First-principles data

bare monoclinic HfO2(-111), surface Hf atom (bonded to 6 O, and to O of the adsorbate; 1.1 Å below the adsorbate-free surface's top heavy atom) beside reacted SOCl2 (split into ClOS (on Hf and O) and Cl (on Hf)), coverage 0.76 per nm²
functional: HSE06 ΔSCF on r²SCAN+rVV10 geometries
remark: its lab check passed, but had no case like this; other products may be lower; less sure for a transition metal in a compound
E_B(Hf 4f7/2) − E_B(substrate Hf 4f7/2): 0.26 eV